{"compound": "Sr2OBr2", "space_group": "Ibam", "method": "r²SCAN+rVV10", "enthalpy of formation [eV per atom]": -2.70}
{"compound": "LiAuSn", "space_group": "#194", "method": "r²SCAN+rVV10", "enthalpy of formation [eV per atom]": -0.42}
{"compound": "Li7Ti2Al3", "space_group": "#99", "method": "r2SCAN", "enthalpy of formation [eV per atom]": -0.12}
{"compound": "LiRhBeAl", "space_group": "#216", "method": "PBE", "enthalpy of formation [eV per atom]": -0.49}